First-principles data

amorphous HfO₂ film surface with an areal OH density of 6.7/nm², reaction O-H* + HfCp2Cl2 → O-Hf(C5H5)2Cl* + HCl (HfCp2Cl2 = dichlorobis(cyclopentadienyl)hafnium) at a full inhibitor layer of bis(dimethylamino)dimethylsilane (bound by SiMe2(NMe2)2 + H* → SiC4H12N* + C2H7N; 1.7 per nm²), less one molecule per cell,, surface cell area 1.19 nm²
functional: ωB97M-V//r2SCAN+rVV10
remark: not checked against measurements; one patch of a glass that a learned potential made
ΔEr for non-interacting reactants going to non-interacting products: -0.14 eV

a-Si₃N₄ slab terminated by NH₂ (4.3 nm⁻²) and NH (4.3 nm⁻²), reaction [C4H7O2]* + MoCl5 → Cl* + [C4H7O2]MoCl4 at a full inhibitor layer of butanoic acid (bound by nPrCOOH + NH2* → C4H7O2* + NH3; 4.3 per nm²), less one molecule per cell,, surface cell area 1.16 nm²
functional: HSE06-D3(BJ)//r2SCAN+rVV10
remark: not checked against measurements; its edge-sharing tetrahedra may be unusually reactive; one patch of a glass that a learned potential made; the separated products may be too high; the slab has a lower form
ΔEr for non-interacting reactants going to non-interacting products: 0.21 eV

pristine (100) surface of TiN, reaction [C4H7O]* + Ru(tmm)(CO)3 → [C4H7O]Ru(tmm)(CO)2* + CO (Ru(tmm)(CO)3 = tricarbonyl(trimethylenemethane)ruthenium) at a full inhibitor layer of butanal (bound by butanal → C4H7O* + ½ H2; 5.6 per nm²), less one molecule per cell,, surface cell area 1.78 nm²
functional: r2SCAN+rVV10
remark: not checked against measurements
ΔEr for non-interacting reactants going to non-interacting products: 1.89 eV

reaction CN* → C* + N* on Si-terminated tetragonal MoSi2(112)
functional: RPBE//rev-vdW-DF2
remark: not checked against measurements; the surface itself rearranges
energy of reaction with all species adsorbed separately: 0.36 eV

CH₂C(C)CHO* + O* → CH₂C(C)CO* + OH* on Ru(101̄5)
functional: RPBE//rev-vdW-DF2
remark: not checked against measurements
energy of reaction with all species adsorbed separately: 0.52 eV

elementary step CH₃OH* + * → CH₃O* + H* on Mo₅Si₃(110) with Si termination
functional: RPBE//rev-vdW-DF2
remark: not checked against measurements
energy of reaction with all species adsorbed separately: -1.09 eV

SiH₃OH* → SiH₃* + OH* on Si-terminated tetragonal WSi₂(112)
functional: rev-vdW-DF2
remark: not checked against measurements
energy of reaction with all species adsorbed separately: -0.98 eV

elementary step SiICH₂CHCH₂* + * → SiCH₂CHCH₂* + I* on CoSi₂(111) with Si termination
functional: RPBE//rev-vdW-DF2
remark: not checked against measurements
energy of reaction with all species adsorbed separately: -0.57 eV

Ta(110) with a terrace Cl density of 3.3 per nm², etch step *TaCl3 + *Cl → TaCl4(g) (the Ta is an adatom, and takes Cl from the terrace), 1.23 nm² supercell
functional: RPBE//r2SCAN+rVV10
remark: not checked against measurements
ΔE_rxn with the product adsorbed in its lowest-energy form found: 0.19 eV

amorphous SiO₂ film surface with an areal OH density of 4.1/nm², reaction [C2H2N3]* + Ru(EtCp)2 → EtCp* + [C2H2N3]Ru(EtCp) (Ru(EtCp)2 = bis(ethylcyclopentadienyl)ruthenium) at a full inhibitor layer of 1,2,4-triazole (bound by triazole + OH* → C2H2N3* + H2O; 3.4 per nm²), less one molecule per cell,, surface cell area 1.45 nm²
functional: optB88-vdW//r2SCAN+rVV10
remark: not checked against measurements; one patch of a glass that a learned potential made; the slab has a lower form
ΔEr for non-interacting reactants going to non-interacting products: 2.31 eV

reaction MoCp(CO)2(NO)* → MoCp(CO)(NO)* + CO* on Mo(110)
functional: optB88-vdW//rev-vdW-DF2
remark: this method puts whole depositions too far uphill
energy of reaction with all species adsorbed separately: -0.08 eV

W(110) with a terrace Cl density of 5.3 per nm², etch step *WCl3 + *Cl → WCl4(g) (the W is an adatom, and takes Cl from the terrace), 1.13 nm² supercell
functional: r2SCAN+rVV10
remark: not checked against measurements; the open-shell product is less sure
energy change of reaction through to fully separated products: 5.21 eV
E_des of the gaseous product: 4.72 eV

amorphous Al₂O₃ film surface with an areal OH density of 7.2/nm², reaction [C4H12NSi]* + Mo(cht)(CO)3 → [C4H12NSi]Mo(cht)(CO)2* + CO (Mo(cht)(CO)3 = tricarbonyl(cycloheptatriene)molybdenum) at a full inhibitor layer of bis(dimethylamino)dimethylsilane (bound by SiMe2(NMe2)2 + H* → SiC4H12N* + C2H7N; 1.8 per nm²), less one molecule per cell,, surface cell area 1.11 nm²
functional: r2SCAN+rVV10
remark: not checked against measurements; one patch of a glass that a learned potential made; the slab has a lower form
ΔEr for non-interacting reactants going to non-interacting products: 0.62 eV

the reaction Ti(cyclo[CCHCHCHCHCH])* → Ti* + cyclo[CCHCHCHCHCH]* on Si-terminated C49-TiSi2(021) (axes a < c < b)
functional: rev-vdW-DF2
remark: this method puts whole depositions too far uphill
energy of reaction with all species adsorbed separately: 0.94 eV

N₂H₄* + F* → NH₂NH* + HF* on Ir(211)
functional: RPBE//rev-vdW-DF2
remark: not checked against measurements
energy of reaction with all species adsorbed separately: 0.34 eV

hydroxylated monoclinic ZrO2(-111), with 4.5 bridging OH per nm², carrying the product of O-H* + Ru(EtCp)2 → O-Ru(EtCp)* + EtCpH, reaction Ru(EtCp)* + H2 → RuH* + EtCpH, surface cell area 1.33 nm²
functional: ωB97M-V//r2SCAN+rVV10
remark: not checked against measurements; the precursor's own reaction is doubtful
ΔE_rxn (separated reactants → adsorbed products): 0.06 eV
ΔEr for non-interacting reactants going to non-interacting products: 2.79 eV
by-product desorption energy: 2.73 eV

decomposition of surface-bound C₂H₄ to 2 surface-bound CH₂ fragments on the Rh(211) facet
functional: RPBE//rev-vdW-DF2
remark: not checked against measurements
energy of reaction with all species adsorbed separately: 0.28 eV

surface reaction C₂H₅* → C₂H₄* + H* on the Ni-terminated δ-Ni₂Si(100) surface (axes b < a < c)
functional: RPBE//rev-vdW-DF2
remark: not checked against measurements
energy of reaction with all species adsorbed separately: -0.19 eV

reaction cyclo[C(CH3)CH2CH2CH2CH2]* → cyclo[C(CH3)CH2CH2CH2CH]* + H* on Si-terminated ZrSi2(021) (axes c < a < b)
functional: r2SCAN+rVV10//rev-vdW-DF2
remark: not checked against measurements
energy of reaction with all species adsorbed separately: -0.04 eV

amorphous Ta2O5 with 4.7 OH per nm², reaction BuSH → SBu* + H* (by S-H scission; BuSH = butanethiol), 1.27 nm² cell
functional: r2SCAN+rVV10
remark: not checked against measurements; one patch of a glass that a learned potential made; the slab has a lower form
ΔE_rxn (separated reactants → adsorbed products): -0.71 eV

reaction Ta(N(CH3)2)5* → Ta(N(CH3)2)4* + N(CH3)2* on N-terminated ε-TaN(10-11)
functional: rev-vdW-DF2
remark: this method puts whole depositions too far uphill
energy of reaction with all species adsorbed separately: -2.47 eV

bare copper(111), reaction triazole → C2H3N3* (with its ring open; triazole = 1,2,4-triazole), surface cell area 0.88 nm²
functional: optB88-vdW//r2SCAN+rVV10
remark: not checked against measurements
adsorbed-product state energy with respect to the isolated reactants (with annealing of the surface): -0.91 eV

Mo(NH)I₃* + H* → Mo(NH)I₂* + HI* on the Mo/N-terminated β-Mo₂N(001) surface
functional: RPBE//rev-vdW-DF2
remark: this method puts whole depositions too far uphill; the program warned about an electronic state
energy of reaction with all species adsorbed separately: 1.65 eV

the reaction CH3CH(CH2)NC* + O* → CH3C(CH2)NC* + OH* on Ni(111)
functional: r2SCAN+rVV10//rev-vdW-DF2
remark: not checked against measurements
energy of reaction with all species adsorbed separately: -0.40 eV